Calculated properties

With PBEsol, we obtain for CoMn in P3m1, No. 156 (ε_biax = -1.2% in the (10-10) plane) a magnetic moment per atom of 0.52 μ_B/atom.
With MS-B86bl, we obtain for ScZrP2 in Imma (remark: doubtful: it includes the strain energy of another functional's geometry) an E_form of -1.48 eV atom⁻¹.
Calculations on BeHgCdS₃ in Imm2, No. 44 with HSE06 yield a calculated lowest direct bandgap of 1.936 eV and a 50th-percentile optical transition energy of 6.802 eV.
Calculations on Mo₃Ru₂Cu₃ in R32, No. 155 with PBEsol (remark: without LO-TO splitting) yield a highest-frequency Γ mode without LO–TO splitting of 315 cm-1.